When BaNiBiO6 (space group P312) is calculated with SevenNet-0 (machine-learned potential), the volume per atom is 15.9 A^3/atom.